Relaxed structures from a DFT study of these cases:
- an As dangling bond (backed by one As, one Ga and one In) with added Cl near the interface of Al2O3 on As-terminated In0.5Ga0.5As(001)
- an As dangling bond (backed by one As, one Ga and one In) near the interface of Al2O3 on As-terminated In0.5Ga0.5As(001)

They can include metastable forms and reference structures, such as a clean host or a free molecule. Learned potentials proposed many of the starting structures, and made any amorphous part.

A periodic cell (Al58As56ClGa24H3In24O81, charge -2), relaxed in r2SCAN:
247
Lattice="11.849 0 0 0 11.7451 0 -0.5169 -0.4714 31.2563" pbc="T T T"
As 1.026 0.961 0.184
As 4.069 4.723 0.221
As 7.869 2.075 0.283
As 7.941 7.69 0.269
As 9.289 9.77 0.282
As 10.54 4.862 0.417
H 5.176 5.745 0.455
As 0.534 6.565 0.518
As 3.391 9.363 0.63
In 11.733 2.821 1.57
In 5.694 8.681 1.562
Ga 2.557 11.481 1.578
In 5.649 2.901 1.669
In 11.316 8.785 1.692
Ga 8.506 11.571 1.799
Ga 2.498 5.749 1.874
Ga 8.858 5.943 1.865
As 4.01 1.305 3.033
As 9.994 1.386 3.089
As 7.279 4.395 3.131
As 4.067 7.19 3.193
As 1.218 10.106 3.194
As 1.335 4.153 3.327
As 7.111 10.138 3.28
As 10.027 7.324 3.476
Ga 8.607 2.823 4.562
Ga 2.652 8.655 4.614
In 11.506 11.62 4.626
Ga 2.76 2.729 4.673
In 5.615 5.719 4.685
In 11.608 5.697 4.743
In 5.54 11.663 4.663
Ga 8.541 8.736 4.769
As 1.33 1.286 6.123
As 7.245 1.353 6.086
As 9.938 4.247 6.147
As 3.987 10.145 6.136
As 4.082 4.205 6.178
As 1.356 7.198 6.168
As 7.19 7.213 6.182
As 9.955 10.183 6.189
Ga 8.597 -0.091 7.592
In 5.694 2.773 7.639
In 11.591 2.787 7.569
Ga 2.708 5.71 7.59
Ga 8.588 5.746 7.6
In 5.611 8.71 7.62
In 11.577 8.674 7.606
Ga 2.662 11.585 7.624
As 4.069 1.3 9.095
As 9.992 1.335 9.063
As 1.333 4.262 9.062
As 7.257 4.285 9.11
As 4.051 7.176 9.072
As 9.964 7.204 9.084
As 1.324 10.123 9.116
As 7.251 10.175 9.076
In 11.58 -0.125 10.549
Ga 2.712 2.803 10.52
Ga 8.66 2.815 10.515
In 11.556 5.704 10.528
Ga 2.694 8.616 10.54
Ga 8.614 8.705 10.543
In 5.686 -0.131 10.592
In 5.632 5.74 10.572
As 1.329 1.379 11.994
As 7.309 1.399 12.017
As 10.02 4.202 12.043
As 1.3 7.155 12.003
As 7.243 7.221 12.013
As 4.117 10.047 11.985
As 10.007 10.159 12.039
As 4.064 4.233 12.058
Ga 2.741 -0.16 13.3
Ga 8.609 5.702 13.396
Ga 8.704 -0.022 13.476
Ga 2.618 5.664 13.478
In 11.601 8.65 13.493
In -0.216 2.794 13.6
In 5.748 2.84 13.553
In 5.695 8.65 13.59
As 4.104 1.234 14.787
As 1.373 10.239 14.805
As 3.955 7.116 14.922
As 9.921 7.129 14.867
As 7.365 10.274 14.893
As 10.081 1.336 15.141
As 1.348 4.24 15.144
As 7.287 4.411 15.056
Ga 8.734 8.77 16.302
Ga 2.812 8.865 16.264
In 5.593 -0.198 16.391
Ga 2.76 2.513 16.411
Ga 8.668 2.921 16.476
In 11.49 5.784 16.477
In -0.133 -0.238 16.607
In 5.481 5.729 16.552
As 0.712 7.978 17.495
As 6.551 7.967 17.51
As 4.56 3.529 17.712
H 8.412 0.319 17.752
As 2.088 0.555 17.761
As 7.306 1.359 17.803
As 10.591 9.46 17.91
As 4.631 9.589 17.862
As 9.997 4.502 18.259
H 1.022 7.678 18.949
Al 3.047 3.956 19.432
O 9.672 -0.21 19.751
O 1.448 4.681 19.752
O 6.915 5.909 19.82
Al -0.13 3.778 19.877
Al 6.956 7.862 19.899
O 0.035 1.995 19.97
Al 8.666 5.718 19.988
Al 1.6 1.072 20.06
Al 7.509 1.763 20.237
O 7.001 9.645 20.158
O 4.603 0.361 20.318
O 8.812 7.499 20.393
Al 10.458 1.076 20.534
O 9.18 2.354 20.549
O 2.799 2.468 20.526
Al 8.406 10.684 20.517
O 3.866 5.169 20.55
O 6.122 2.793 20.735
Al 5.715 10.85 20.663
Al 4.515 1.965 20.796
Al 5.513 5.767 20.878
O 7.208 0.177 20.989
Al 2.179 5.845 21.044
O 5.497 7.54 21.072
O 1.169 -0.092 21.278
O 2.69 7.528 21.382
O 11.179 3.916 21.594
O 8.775 4.974 21.616
O 0.44 6.408 21.596
Al 9.895 8.255 21.657
O -0.256 8.919 21.827
O 9.18 9.879 21.883
Al 9.395 3.348 22.048
Al 4.188 8.348 22.002
O 4.826 10.053 22.031
O 10.555 0.755 22.304
O 6.275 5.149 22.401
Al 1.139 7.889 22.353
Al 0.692 10.44 22.392
O 4.405 2.7 22.497
Al 6.208 3.346 22.481
O 2.028 4.779 22.513
Al 0.224 5.019 22.649
O 7.844 2.586 22.667
Al 2.749 3.254 22.912
Al 7.964 5.91 22.94
O 9.333 7.176 22.98
O 2.018 9.431 22.972
Al 9.781 10.827 23.257
Al 11.447 1.811 23.422
O 1.267 2.441 23.383
Al 4.887 11.006 23.593
O 5.957 0.799 23.71
O 10.168 3.021 23.705
O 4.157 7.732 23.694
O 11.452 10.718 23.847
O 8.543 0.043 24.034
Al 7.547 1.497 24.034
O 3.614 0.538 24.118
O 1.27 7.362 24.055
O 7.138 7.084 24.217
O 6.139 3.189 24.315
O -0.357 5.203 24.336
O 8.354 4.866 24.406
O 6.237 10.078 24.4
Al 4.701 1.956 24.466
Al 2.643 8.627 24.53
O 9.109 9.451 24.524
Al 8.866 7.73 24.623
O 3.288 3.311 24.672
Al 5.44 7.206 24.779
O 3.87 9.985 24.821
Al 10.011 4.31 24.954
Al 7.813 10.486 25.037
O 0.009 1.314 25.068
Al 6.719 4.639 25.139
Al 1.518 2.329 25.297
O 5.158 5.507 25.27
Al 0.83 6.193 25.311
Al -0.129 11.357 25.522
Al 3.097 -0.297 25.659
O 7.945 1.671 25.829
Al 3.65 4.645 25.837
O 1.472 10.682 25.794
O 2.469 5.873 25.915
O 9.664 6.965 25.923
Al 5.409 9.864 26.009
O 2.532 1.278 26.308
O 5.009 1.956 26.27
O 0.982 3.622 26.297
O 5.384 8.106 26.304
O 2.346 8.404 26.264
O 9.894 3.443 26.487
O 10.318 0 26.563
O 7.178 10.242 26.646
Al 9.576 1.623 26.687
Al 6.613 2.324 26.8
O 6.837 4.093 26.777
O 0.343 6.768 26.909
O 4.47 11.098 26.889
O 11.266 9.309 27.059
Al 10.604 7.627 27.254
Al 1.248 9.554 27.254
Al 3.563 2.054 27.55
O 3.592 3.87 27.451
Al 2.2 6.979 27.459
Al 1.126 3.659 28.021
Al 5.245 7.623 28.039
O 0.641 11.258 28.142
O 3.893 6.502 28.211
O 8.559 8.432 28.248
Al 10.767 10.702 28.216
Al 7.801 10 28.319
O 9.413 1.952 28.442
Al 9.727 3.713 28.35
Al 6.78 4.859 28.374
O 6.646 6.601 28.374
O 6.949 2.018 28.454
O 1.949 2.172 28.626
O 1.91 8.46 28.578
O -0.457 4.094 28.745
O 1.718 5.309 28.697
Al 4.817 11.223 28.662
O 9.094 11.152 28.736
O 8.483 4.91 28.773
O 10.362 6.692 28.78
O 4.759 9.146 28.8
O 4.52 1.349 28.897
Al 3.658 4.889 28.993
O 6.598 11.151 29.03
Al 8.491 6.858 29.073
O 3.06 11.055 29.224
Al 1.635 0.482 29.292
Al 8.033 0.789 29.258
O 5.455 4.112 29.253
Al -0.056 5.748 29.362
Al 3.108 9.288 29.588
Al 5.726 2.362 29.731
Cl 11.326 9.407 29.975

A periodic cell (Al58As56ClGa24H3In24O81, charge -1, net moment 1 μB), relaxed in r2SCAN:
247
Lattice="11.849 0 0 0 11.7451 0 -0.5169 -0.4714 31.2563" pbc="T T T"
As 1.041 0.943 0.208
As 4.089 4.738 0.213
As 7.887 2.107 0.266
As 8.023 7.716 0.264
As 10.594 4.871 0.409
H 5.194 5.766 0.418
As 0.591 6.561 0.498
As 3.413 9.366 0.628
As 9.407 9.729 0.605
In 5.73 8.714 1.542
In 11.799 2.842 1.571
Ga 2.617 11.501 1.576
In 5.657 2.966 1.689
Ga 8.46 0.044 1.767
Ga 2.553 5.762 1.886
Ga 8.93 5.943 1.87
In 11.505 8.684 1.864
As 4.07 1.316 3.033
As 10.062 1.422 3.096
As 7.331 4.42 3.134
As 4.13 7.209 3.189
As 7.208 10.167 3.214
As 1.394 4.165 3.332
As 1.323 10.147 3.251
As 10.07 7.277 3.535
Ga 8.658 2.846 4.577
Ga 2.741 8.669 4.648
In 11.553 11.639 4.648
In 5.623 -0.064 4.651
Ga 2.817 2.739 4.684
In 5.667 5.741 4.698
In 11.679 5.672 4.797
Ga 8.609 8.761 4.777
As 1.383 1.306 6.13
As 7.3 1.371 6.09
As 4.076 10.164 6.139
As 4.135 4.219 6.18
As 9.986 4.243 6.174
As 1.419 7.215 6.178
As 7.242 7.242 6.179
As 10.008 10.201 6.201
Ga 8.643 -0.076 7.607
In 5.739 2.785 7.65
In 11.642 2.788 7.601
Ga 2.76 5.72 7.605
Ga 8.636 5.765 7.608
In 5.67 8.72 7.647
In 11.63 8.682 7.62
Ga 2.724 11.6 7.625
As 4.115 1.312 9.102
As 10.034 1.34 9.079
As 1.379 4.278 9.073
As 7.301 4.301 9.11
As 4.099 7.186 9.081
As 10.011 7.217 9.089
As 1.379 10.139 9.112
As 7.301 10.192 9.09
Ga 2.753 2.813 10.53
Ga 8.698 2.828 10.525
In 11.595 5.714 10.544
Ga 2.737 8.627 10.548
In 5.726 -0.122 10.608
In 11.627 -0.123 10.559
In 5.673 5.746 10.585
Ga 8.66 8.717 10.557
As 1.365 1.39 11.998
As 7.345 1.413 12.025
As 1.337 7.171 12.009
As 7.281 7.233 12.016
As 4.154 10.055 11.994
As 10.049 10.168 12.048
As 4.1 4.243 12.063
As 10.054 4.214 12.052
Ga 2.771 -0.152 13.307
Ga 8.637 5.714 13.407
Ga 8.739 -0.014 13.484
Ga 2.649 5.674 13.485
In -0.213 8.658 13.51
In -0.186 2.798 13.607
In 5.775 2.847 13.563
In 5.728 8.651 13.601
As 4.124 1.244 14.792
As 1.406 10.252 14.817
As 3.986 7.119 14.931
As 9.95 7.14 14.876
As 7.395 10.279 14.895
As 10.11 1.342 15.147
As 1.374 4.249 15.146
As 7.306 4.421 15.061
Ga 8.763 8.78 16.314
Ga 2.835 8.865 16.273
In 5.613 -0.196 16.384
Ga 2.775 2.521 16.417
Ga 8.687 2.93 16.475
In 11.512 5.787 16.484
In -0.106 -0.231 16.62
In 5.5 5.724 16.571
As 0.739 7.977 17.5
As 6.571 7.97 17.508
H 8.42 0.324 17.739
As 4.563 3.52 17.741
As 2.11 0.573 17.783
As 7.315 1.365 17.782
As 10.623 9.464 17.925
As 4.656 9.597 17.866
As 9.992 4.502 18.246
H 1.059 7.685 18.953
Al 3.025 3.948 19.441
O 9.632 -0.231 19.74
O 1.425 4.668 19.746
O 6.895 5.897 19.815
Al -0.15 3.756 19.861
Al 6.937 7.849 19.9
O 0.014 1.971 19.967
Al 8.648 5.71 19.977
Al 1.585 1.061 20.084
Al 7.485 1.751 20.214
O 6.969 9.626 20.167
O 4.557 0.359 20.308
O 8.792 7.488 20.391
Al 10.427 1.055 20.515
O 9.156 2.339 20.528
Al 8.364 10.674 20.518
O 2.766 2.483 20.608
O 3.841 5.162 20.556
Al 5.664 10.832 20.628
O 6.109 2.795 20.717
Al 4.508 1.964 20.783
Al 5.494 5.752 20.873
O 7.16 0.169 20.964
Al 2.152 5.84 21.041
O 5.476 7.522 21.072
O 1.154 -0.109 21.291
O 2.661 7.521 21.39
O 11.154 3.896 21.576
O 8.756 4.962 21.605
O 0.412 6.399 21.588
Al 9.869 8.248 21.654
O -0.285 8.906 21.842
O 9.15 9.871 21.88
Al 9.367 3.331 22.024
Al 4.167 8.328 21.998
O 4.776 10.041 22.009
O 10.522 0.733 22.286
O 6.259 5.136 22.399
Al 1.108 7.868 22.369
Al 0.665 10.422 22.398
O 4.415 2.674 22.499
Al 6.197 3.336 22.468
O 1.995 4.757 22.498
O 7.821 2.563 22.649
Al 0.195 5.002 22.625
Al 2.723 3.209 22.82
Al 7.947 5.901 22.928
O 9.313 7.167 22.979
O 1.97 9.408 23.004
Al 9.752 10.828 23.245
O 1.244 2.41 23.347
Al 11.42 1.797 23.392
Al 4.844 10.986 23.574
O 5.929 0.766 23.729
O 10.136 2.998 23.678
O 4.135 7.72 23.696
O 11.422 10.73 23.847
O 8.507 0.035 24.023
Al 7.511 1.492 24.029
O 3.575 0.523 24.097
O 1.262 7.307 24.064
O 7.119 7.07 24.211
O 6.137 3.162 24.311
O -0.385 5.175 24.314
Al 4.668 1.943 24.438
O 8.339 4.852 24.391
O 6.185 10.029 24.371
Al 2.616 8.588 24.537
O 9.072 9.448 24.523
O 3.252 3.301 24.627
Al 8.834 7.727 24.614
Al 5.423 7.193 24.773
O 3.82 9.974 24.819
Al 9.987 4.28 24.92
Al 7.754 10.473 24.998
O -0.034 1.351 25.064
Al 6.708 4.625 25.122
Al 1.505 2.358 25.248
O 5.151 5.488 25.255
Al 0.85 6.093 25.298
Al -0.153 -0.352 25.498
Al 3.051 -0.298 25.642
O 7.923 1.657 25.828
Al 3.643 4.622 25.803
O 1.419 10.707 25.836
O 2.504 5.889 25.912
O 9.608 6.971 25.934
Al 5.352 9.856 25.988
O 0.982 3.678 26.246
O 2.489 1.292 26.276
O 4.971 1.958 26.255
O 5.361 8.096 26.302
O 2.303 8.421 26.282
O 9.879 3.431 26.462
O 10.313 -0.01 26.573
O 7.112 10.279 26.615
Al 9.554 1.613 26.668
Al 6.58 2.316 26.78
O 6.827 4.082 26.765
O 0.345 6.703 26.885
O 4.42 11.101 26.874
O 11.227 9.263 27.1
Al 10.647 7.567 27.198
Al 1.2 9.563 27.276
O 3.56 3.865 27.435
Al 2.188 6.985 27.448
Al 3.521 2.05 27.521
Al 1.104 3.667 27.984
Al 5.235 7.619 28.037
O 3.865 6.516 28.225
Al 10.687 10.681 28.198
O 0.575 11.193 28.221
Al 9.703 3.718 28.311
Al 7.694 10.047 28.29
O 6.903 2.032 28.449
O 9.379 1.96 28.422
Al 6.762 4.832 28.365
O 6.608 6.568 28.398
O 8.374 8.477 28.361
O 1.889 2.16 28.591
O 1.833 8.447 28.604
Al 4.759 11.224 28.644
O 11.365 4.108 28.703
O 1.702 5.295 28.693
O 10.332 6.715 28.748
O 9.017 11.165 28.71
O 8.465 4.905 28.773
O 4.723 9.145 28.782
O 4.458 1.349 28.886
Al 3.629 4.892 28.969
O 6.527 11.186 29.039
Al 8.451 6.867 29.055
Al 8.008 0.821 29.234
O 5.423 4.102 29.241
O 3.013 11.041 29.21
Al 1.594 0.475 29.292
Al -0.082 5.754 29.333
Al 3.075 9.274 29.573
Al 5.664 2.354 29.71
Cl 11.042 9.413 30.048

A periodic cell (Al58As56ClGa24H3In24O81), relaxed in r2SCAN:
247
Lattice="11.849 0 0 0 11.7451 0 -0.5169 -0.4714 31.2563" pbc="T T T"
As 7.927 2.426 0.135
As 1.077 0.957 0.248
As 4.07 4.733 0.19
As 8.012 7.756 0.288
As 10.574 4.857 0.38
H 5.151 5.788 0.398
As 0.569 6.542 0.461
As 3.392 9.339 0.626
Ga 8.643 0.471 1.39
As 9.028 9.786 1.359
In 5.658 8.558 1.544
In 11.82 2.862 1.577
Ga 2.661 11.49 1.581
In 5.644 3.026 1.698
Ga 2.526 5.722 1.877
Ga 8.955 5.944 1.881
In 11.584 8.653 1.885
As 4.172 1.258 3.009
As 10.086 1.44 3.122
As 7.352 4.427 3.148
As 4.099 7.122 3.207
As 7.354 9.791 3.217
As 1.45 4.098 3.34
As 1.367 10.144 3.263
As 10.171 7.193 3.559
In 5.839 11.652 4.547
Ga 8.684 2.866 4.603
Ga 2.88 2.655 4.686
In 5.671 5.695 4.73
Ga 2.783 8.637 4.659
In 11.549 11.569 4.657
In -0.073 5.599 4.836
Ga 8.679 8.533 4.91
As 4.22 10.136 6.047
As 1.416 1.236 6.109
As 7.387 1.335 6.094
As 4.162 4.148 6.193
As 10.049 4.2 6.199
As 1.477 7.185 6.199
As 10.037 10.116 6.22
As 7.261 7.105 6.274
In 11.702 2.723 7.616
Ga 2.803 5.671 7.626
Ga 2.816 11.544 7.577
Ga 8.703 11.608 7.632
In 5.777 2.716 7.657
Ga 8.685 5.67 7.68
In 11.681 8.632 7.656
In 5.712 8.682 7.666
As 4.154 1.252 9.1
As 10.088 1.284 9.092
As 1.417 4.233 9.083
As 7.338 4.211 9.14
As 4.145 7.14 9.088
As 10.054 7.165 9.111
As 1.463 10.096 9.09
As 7.341 10.15 9.103
Ga 2.791 2.762 10.535
Ga 8.741 2.757 10.556
In 5.717 5.695 10.596
In 11.634 5.663 10.571
Ga 2.783 8.579 10.561
Ga 8.7 8.671 10.575
In -0.153 11.565 10.557
In 5.761 11.574 10.628
As 1.402 1.348 12.004
As 7.375 1.361 12.045
As 1.375 7.132 12.018
As 7.315 7.19 12.023
As 4.189 10.009 12.011
As 10.096 10.127 12.044
As 4.133 4.197 12.063
As 10.085 4.164 12.068
Ga 2.803 -0.193 13.32
Ga 8.666 5.673 13.42
Ga 8.779 -0.061 13.495
Ga 2.682 5.628 13.493
In -0.181 8.618 13.521
In -0.155 2.749 13.622
In 5.802 2.807 13.576
In 5.762 8.602 13.62
As 4.145 1.212 14.804
As 1.428 10.221 14.826
As 4.012 7.073 14.942
As 9.976 7.107 14.88
As 7.428 10.238 14.901
As 7.322 4.389 15.069
As 10.133 1.304 15.161
As 1.398 4.211 15.153
Ga 8.79 8.745 16.327
Ga 2.854 8.827 16.271
In 5.641 -0.23 16.383
Ga 2.787 2.482 16.431
Ga 8.703 2.901 16.482
In 11.532 5.753 16.489
In 5.522 5.687 16.598
In -0.085 11.478 16.638
As 0.764 7.94 17.506
As 6.585 7.949 17.511
H 8.43 0.305 17.759
As 2.123 0.546 17.81
As 7.322 1.342 17.785
As 4.557 3.485 17.774
As 10.648 9.426 17.94
As 4.662 9.573 17.858
As 9.979 4.491 18.238
H 1.092 7.649 18.956
Al 3.001 3.956 19.449
O 9.62 -0.256 19.745
O 1.4 4.67 19.743
O 6.872 5.902 19.821
Al -0.169 3.746 19.857
Al 6.916 7.854 19.907
O -0.002 1.959 19.97
Al 8.627 5.714 19.962
Al 1.569 1.053 20.103
Al 7.47 1.751 20.217
O 6.942 9.63 20.175
O 4.54 0.368 20.305
O 8.772 7.49 20.392
Al 10.41 1.038 20.512
O 9.145 2.327 20.522
Al 8.341 10.672 20.529
O 3.816 5.176 20.556
Al 5.643 10.84 20.639
O 2.737 2.497 20.653
O 6.101 2.807 20.709
Al 4.499 1.979 20.76
Al 5.47 5.759 20.878
O 7.141 0.173 20.973
Al 2.122 5.854 21.04
O 5.453 7.529 21.083
O 1.138 -0.112 21.313
O 2.632 7.531 21.409
O 11.133 3.896 21.567
O 8.739 4.963 21.587
O 0.382 6.41 21.592
Al 9.845 8.251 21.656
O -0.316 8.911 21.87
O 9.117 9.866 21.895
Al 9.347 3.332 22.007
Al 4.141 8.336 22.006
O 4.744 10.051 22.015
O 10.5 0.714 22.285
O 6.243 5.143 22.401
Al 1.076 7.867 22.397
Al 0.634 10.425 22.419
O 4.41 2.674 22.493
Al 6.181 3.341 22.463
O 1.968 4.756 22.486
O 7.799 2.562 22.635
Al 0.171 5.004 22.618
Al 2.693 3.192 22.754
Al 7.935 5.902 22.906
O 9.275 7.176 22.982
O 1.927 9.408 23.04
O 1.217 2.405 23.325
Al 9.726 10.82 23.258
Al 11.394 1.793 23.378
Al 4.808 10.994 23.58
O 5.905 0.771 23.742
O 10.109 2.991 23.657
O 4.104 7.741 23.709
O 11.395 10.743 23.876
O 8.478 0.028 24.028
Al 7.497 1.491 24.014
O 3.544 0.533 24.094
O 1.234 7.29 24.09
O 7.088 7.042 24.242
O 6.121 3.183 24.313
O 11.436 5.173 24.305
Al 4.637 1.962 24.416
O 8.332 4.857 24.361
O 6.143 10.025 24.38
O 9.031 9.445 24.545
O 3.215 3.317 24.597
Al 8.8 7.722 24.621
Al 2.581 8.584 24.556
Al 5.389 7.216 24.784
O 3.774 9.991 24.839
Al 9.963 4.276 24.89
Al 7.711 10.477 25.004
O -0.072 1.393 25.069
Al 6.685 4.685 25.076
Al 1.485 2.4 25.214
O 5.109 5.508 25.242
Al 0.833 6.048 25.322
Al -0.184 -0.307 25.512
Al 3.007 -0.274 25.645
O 7.923 1.692 25.801
Al 3.612 4.633 25.776
O 2.501 5.925 25.927
O 9.58 6.98 25.947
O 1.371 10.752 25.906
Al 5.304 9.884 26
O 4.937 1.994 26.237
O 0.977 3.742 26.213
O 2.45 1.329 26.256
O 5.332 8.12 26.314
O 2.248 8.456 26.304
O 9.874 3.454 26.444
O 10.308 0.011 26.609
Al 9.551 1.635 26.65
O 7.057 10.331 26.626
Al 6.561 2.382 26.697
O 6.822 4.148 26.726
O 0.324 6.684 26.917
O 4.375 11.138 26.885
Al 10.632 7.57 27.192
O 11.188 9.259 27.196
Al 1.155 9.589 27.325
O 3.522 3.882 27.419
Al 2.181 7.018 27.448
Al 3.492 2.069 27.495
Al 1.093 3.69 27.961
Al 5.226 7.656 28.05
O 3.853 6.556 28.236
Al 9.687 3.763 28.275
Al 6.759 4.883 28.328
Al 7.637 10.108 28.3
Al 10.638 10.666 28.284
O 0.526 11.158 28.334
O 9.351 2.01 28.402
O 6.859 2.074 28.368
O 6.597 6.613 28.434
O 8.307 8.539 28.388
O 1.843 2.168 28.574
O 1.805 8.461 28.636
Al 4.728 11.269 28.649
O 11.35 4.153 28.668
O 1.703 5.308 28.694
O 8.966 11.22 28.711
O 8.455 4.949 28.761
O 10.308 6.766 28.759
O 4.712 9.184 28.79
O 4.415 1.392 28.884
Al 3.613 4.92 28.937
Al 8.44 6.931 29.059
O 6.489 11.258 29.069
Al 7.985 0.905 29.169
O 5.403 4.161 29.197
O 2.997 11.066 29.237
Al 1.573 0.494 29.311
Al -0.079 5.802 29.264
Al 5.636 2.421 29.623
Al 3.065 9.293 29.579
Cl 10.748 9.462 30.258

A periodic cell (Al58As56ClGa24H3In24O81, charge +1, net moment 1 μB), relaxed in r2SCAN:
247
Lattice="11.849 0 0 0 11.7451 0 -0.5169 -0.4714 31.2563" pbc="T T T"
As 7.924 2.416 0.129
As 4.064 4.701 0.167
As 1.423 1.196 0.339
As 7.984 7.711 0.293
As 10.53 4.802 0.352
H 5.142 5.749 0.419
As 0.537 6.487 0.434
As 3.383 9.276 0.6
Ga 8.547 0.395 1.329
As 8.978 9.724 1.393
In 5.627 8.469 1.557
In 11.611 2.817 1.69
In 5.63 2.991 1.683
Ga 2.737 11.362 1.682
Ga 2.49 5.659 1.849
Ga 8.921 5.894 1.873
In 11.554 8.57 1.892
As 4.186 1.214 3.027
As 9.981 1.292 3.13
As 7.327 4.383 3.148
As 4.054 7.046 3.204
As 7.306 9.701 3.239
As 1.423 4.022 3.31
As 1.321 10.079 3.268
As 10.142 7.123 3.562
Ga 8.646 2.818 4.607
In 5.835 11.58 4.57
Ga 2.846 2.595 4.692
In 5.645 5.642 4.739
Ga 2.765 8.574 4.664
In 11.528 11.503 4.692
In 11.763 5.534 4.834
Ga 8.654 8.462 4.926
As 4.191 10.081 6.045
As 1.389 1.187 6.115
As 7.365 1.287 6.1
As 4.131 4.091 6.186
As 10.028 4.143 6.189
As 1.452 7.13 6.194
As 10.007 10.051 6.229
As 7.23 7.048 6.286
In 11.677 2.677 7.63
Ga 2.781 5.621 7.629
Ga 2.793 11.491 7.586
Ga 8.683 11.557 7.643
In 5.75 2.667 7.665
Ga 8.664 5.614 7.685
In 5.687 8.635 7.678
In 11.659 8.573 7.669
As 4.13 1.202 9.102
As 10.066 1.235 9.095
As 1.394 4.19 9.084
As 7.314 4.163 9.14
As 4.12 7.091 9.088
As 10.03 7.111 9.114
As 1.441 10.046 9.09
As 7.316 10.107 9.106
Ga 2.772 2.722 10.539
Ga 8.721 2.715 10.56
In 11.617 5.623 10.583
In 5.699 5.655 10.601
Ga 2.764 8.535 10.568
Ga 8.681 8.629 10.578
In -0.169 11.522 10.563
In 5.743 11.533 10.639
As 1.385 1.311 12.003
As 7.356 1.325 12.048
As 1.357 7.096 12.024
As 7.295 7.154 12.022
As 4.17 9.969 12.014
As 10.077 10.089 12.042
As 10.066 4.123 12.069
As 4.114 4.158 12.062
Ga 2.79 11.521 13.323
Ga 8.652 5.642 13.419
Ga 8.766 -0.092 13.497
Ga 2.671 5.594 13.498
In -0.194 8.592 13.526
In -0.167 2.716 13.627
In 5.788 2.778 13.581
In 5.747 8.569 13.627
As 4.13 1.186 14.805
As 1.412 10.198 14.829
As 3.999 7.04 14.947
As 9.96 7.08 14.874
As 7.412 10.211 14.899
As 7.309 4.364 15.068
As 10.121 1.273 15.162
As 1.386 4.181 15.154
Ga 8.778 8.721 16.324
Ga 2.842 8.802 16.269
Ga 2.776 2.455 16.437
In 5.63 11.493 16.384
Ga 8.696 2.879 16.477
In 11.524 5.734 16.482
In 5.519 5.666 16.607
In -0.094 11.457 16.65
As 0.751 7.92 17.503
As 6.573 7.936 17.51
H 8.421 0.285 17.756
As 2.119 0.525 17.819
As 7.315 1.324 17.781
As 4.549 3.46 17.783
As 10.633 9.402 17.938
As 4.645 9.554 17.855
As 9.973 4.487 18.235
H 1.077 7.625 18.953
Al 3.003 3.981 19.449
O 9.631 -0.246 19.736
O 1.403 4.692 19.743
O 6.874 5.919 19.825
Al -0.164 3.762 19.854
Al 6.918 7.872 19.906
O 0.009 1.975 19.969
Al 8.631 5.731 19.952
Al 1.579 1.069 20.107
Al 7.482 1.762 20.206
O 6.944 9.652 20.162
O 4.555 0.395 20.295
O 8.773 7.506 20.395
Al 10.42 1.049 20.502
O 9.156 2.338 20.517
Al 8.348 10.687 20.52
O 3.821 5.199 20.553
Al 5.653 10.866 20.638
Al 4.519 2.012 20.732
O 2.744 2.523 20.669
O 6.126 2.832 20.701
Al 5.476 5.782 20.882
O 7.155 0.19 20.977
Al 2.125 5.88 21.038
O 5.459 7.551 21.089
O 1.15 -0.087 21.324
O 2.633 7.556 21.411
O 11.147 3.91 21.568
O 8.755 4.979 21.576
O 0.385 6.43 21.598
Al 9.849 8.27 21.654
O -0.314 8.933 21.872
O 9.118 9.884 21.892
Al 9.36 3.347 21.997
Al 4.142 8.363 22.001
O 4.749 10.078 22.012
O 10.509 0.723 22.277
O 6.26 5.165 22.405
Al 1.077 7.887 22.402
Al 0.638 10.444 22.416
O 4.433 2.698 22.483
Al 6.201 3.361 22.456
O 1.981 4.781 22.483
O 7.815 2.582 22.635
Al 0.184 5.02 22.619
Al 2.706 3.208 22.71
Al 7.957 5.918 22.893
O 9.279 7.198 22.986
O 1.93 9.43 23.042
Al 9.735 10.843 23.248
O 1.234 2.429 23.303
Al 11.416 1.814 23.352
O 10.125 3 23.648
Al 4.816 11.023 23.573
O 5.919 0.796 23.744
O 4.104 7.771 23.708
O 11.402 10.763 23.877
O 8.493 0.045 24.035
Al 7.515 1.51 24.008
O 3.555 0.565 24.091
O 1.228 7.32 24.104
O 6.138 3.216 24.314
O 8.358 4.878 24.349
O 11.443 5.197 24.309
O 7.094 7.033 24.268
Al 4.652 1.996 24.397
O 6.147 10.046 24.375
O 9.038 9.459 24.544
O 3.221 3.339 24.583
Al 8.807 7.737 24.63
Al 2.585 8.612 24.553
Al 5.387 7.242 24.779
O 3.778 10.02 24.838
Al 9.977 4.283 24.873
O -0.046 1.427 25.047
Al 6.695 4.745 25.046
Al 7.718 10.489 24.996
Al 1.512 2.434 25.19
O 5.1 5.536 25.229
Al 0.827 6.078 25.335
Al -0.161 -0.264 25.491
Al 3.018 -0.242 25.637
O 7.944 1.722 25.796
Al 3.608 4.665 25.754
O 2.5 5.96 25.936
O 1.379 10.783 25.91
O 9.58 7.036 25.982
Al 5.308 9.908 25.99
O 4.955 2.026 26.224
O 0.999 3.772 26.201
O 2.461 1.359 26.257
O 5.328 8.147 26.309
O 2.249 8.487 26.305
O 9.894 3.482 26.437
O 10.353 0.059 26.616
Al 9.568 1.672 26.641
O 7.068 10.329 26.623
Al 6.58 2.438 26.664
O 6.842 4.203 26.701
O 4.386 11.167 26.881
O 0.322 6.712 26.954
Al 10.632 7.624 27.221
O 11.2 9.305 27.267
Al 1.17 9.623 27.326
O 3.541 3.919 27.404
Al 2.203 7.054 27.448
Al 3.53 2.11 27.463
Al 1.116 3.727 27.945
Al 5.245 7.691 28.042
O 3.872 6.597 28.242
O 6.872 2.132 28.345
Al 9.706 3.798 28.263
Al 6.782 4.927 28.304
Al 7.655 10.141 28.296
Al 10.663 10.765 28.271
O 0.564 11.225 28.332
O 9.368 2.046 28.398
O 6.627 6.659 28.414
O 8.351 8.592 28.465
O 1.866 2.212 28.577
O 11.37 4.2 28.646
O 1.825 8.503 28.64
Al 4.756 11.306 28.635
O 8.481 4.994 28.746
O 1.733 5.34 28.688
O 8.975 11.268 28.677
O 10.33 6.842 28.806
O 4.743 9.22 28.79
O 4.429 1.43 28.868
Al 3.638 4.952 28.92
O 6.511 -0.438 29.054
Al 7.987 0.946 29.136
Al 8.452 6.958 29.068
O 5.426 4.213 29.187
Al -0.045 5.853 29.212
Al 1.642 0.533 29.251
O 3.037 11.098 29.255
Al 5.649 2.467 29.6
Al 3.099 9.32 29.574
Cl 10.86 9.883 30.443
